We ran DFT (LDA) on Ti substituting for Al at the Σ5 (210)[001] symmetric tilt grain boundary in L12 Al3Sc (2.68 solute atoms per nm²) (remark: the functionals differ on the solute's moment) and found that its magnetic moment of the Ti solute is 0.14 μB.